Simulation summary

amorphous multicomponent oxide with In, Ga and Zn cations in a mole ratio of 4:2:3, O atom (bonded to 2 In and 1 Ga; 3.15 Å from the defect) at interstitial H (charge -1; as a hydroxyl; nearest metals Zn at 2.4 Å, In at 2.7 Å, In at 2.8 Å, In at 2.8 Å and Ga at 3.4 Å)
functional: LAK on r²SCAN geometries
remark: such values missed their lab check; a learned potential made the glass; it may ionize in a larger cell; metals trap two of the electrons, and in HSE06 such forms are almost never as stable as charge +1; includes a lasting rearrangement of the glass
electric quadrupole coupling constant C_Q of the O-17 nucleus: 4.21 MHz

amorphous indium-zinc oxide (2:1 In:Zn), O atom (bonded to 2 In and 2 Zn; 2.90 Å from the defect) at an O vacancy (charge 0; the missing O was bonded to 1 In and 3 Zn; nearest metals Zn at 1.9 Å, In at 2.2 Å, Zn at 2.3 Å, Zn at 2.3 Å and In at 3.3 Å)
functional: LAK on r²SCAN geometries
remark: such values missed their lab check; a learned potential made the glass; includes a lasting rearrangement of the glass
electric quadrupole coupling constant C_Q of the O-17 nucleus: 1.95 MHz

amorphous gallium-zinc oxide (1:1 Ga:Zn), O atom (bonded to 2 Ga and 2 Zn; to 2 Ga and 1 Zn without the defect; 2.56 Å from the defect) at interstitial H (charge -1; as H on metal; nearest metals Ga at 1.5 Å, Zn at 2.8 Å, Zn at 2.9 Å, Ga at 3.1 Å and Ga at 3.2 Å)
functional: HSE06 on r²SCAN geometries
remark: such values missed their lab check; a learned potential made the glass; usually not the lowest form at this charge
electric quadrupole coupling constant C_Q of the O-17 nucleus: -2.34 MHz

amorphous gallium-zinc oxide (1:2 Ga:Zn), O atom (bonded to 4 Zn at 1.87 to 2.16 Å), melt-quench model no. 4, without defects
functional: r²SCAN with semicore states
remark: such values missed their lab check; a learned potential made the glass
electric quadrupole coupling constant C_Q of the O-17 nucleus: 1.96 MHz

amorphous indium-zinc oxide (1:5 In:Zn), O atom (bonded to 4 Zn; 3.22 Å from the defect) at interstitial H (charge -1; as H on metal; nearest metals In at 1.8 Å, Zn at 2.7 Å, In at 2.8 Å, Zn at 2.9 Å and Zn at 2.9 Å)
functional: HSE06 on r²SCAN geometries
remark: such values missed their lab check; a learned potential made the glass; usually not the lowest form at this charge; includes a lasting rearrangement of the glass
electric quadrupole coupling constant C_Q of the O-17 nucleus: 0.69 MHz

amorphous Ga-Zn oxide (Ga:Zn = 1:5), O atom (bonded to 4 Zn; to 5 Zn without the defect; 2.54 Å from the defect) at an O vacancy (charge +2; the missing O was bonded to 1 Ga and 2 Zn; nearest metals Ga at 2.4 Å, Zn at 2.7 Å, Zn at 2.7 Å, Zn at 2.7 Å and Zn at 2.8 Å)
functional: HSE06 on r²SCAN geometries
remark: such values missed their lab check; a learned potential made the glass
electric quadrupole coupling constant C_Q of the O-17 nucleus: -2.39 MHz

amorphous multicomponent oxide with In, Ga and Zn cations in a mole ratio of 2:1:3, O atom (bonded to 1 In, 1 Ga and 2 Zn at 1.92 to 2.17 Å), melt-quench model no. 6, without defects
functional: r²SCAN with semicore states
remark: such values missed their lab check; a learned potential made the glass
electric quadrupole coupling constant C_Q of the O-17 nucleus: -2.43 MHz

amorphous indium-gallium oxide (3:1 In:Ga), O atom (bonded to 3 In and 1 Ga at 1.85 to 2.64 Å), melt-quench model no. 6, without defects
functional: LAK on r²SCAN geometries
remark: such values missed their lab check; a learned potential made the glass
electric quadrupole coupling constant C_Q of the O-17 nucleus: 2.77 MHz